DFT results

1. unsupported (111) nanosheet comprising 5 cationic layers of m-HfO2 (P21/c), H2O uptake: 2 per 49 Å² per face: PBEsol on r2SCAN+rVV10 geometries (remark: the same calculation in r2SCAN+rVV10 missed its lab check) E_surf (mean of both faces, relative to the crystal and free H2O at 0 K) 0.30 J m-2, [E(slab + n H2O) − E(bare slab) − n E(H2O)]/n -1.675 eV
2. unsupported (011) nanosheet comprising 8 cationic layers of m-Hf0.5Zr0.5O2 (P21/c), alternating Hf and Zr planes, +1.5% biaxial strain, clean surfaces: PBEsol on r2SCAN+rVV10 geometries (remark: not checked against measurements) E_surf (mean of both faces, relative to the equally strained crystal) 1.50 J m-2, total energy minus that of the strain-free bulk P21/c structure 467.9 meV per cation, E_bulk(parent crystal, same strain) − E_bulk(monoclinic P21/c, unstrained) 15.0 meV per cation, absolute difference in E_vac between the top and bottom surfaces 0.04 eV
3. unsupported (111) nanosheet comprising 5 cationic layers of m-ZrO2 (P21/c), H2O uptake: 6 per 49 Å² per face: PBEsol on r2SCAN+rVV10 geometries (remark: the same calculation in r2SCAN+rVV10 missed its lab check) E_surf (mean of both faces, relative to the crystal and free H2O at 0 K) -0.74 J m-2, [E(slab + n H2O) − E(bare slab) − n E(H2O)]/n -1.040 eV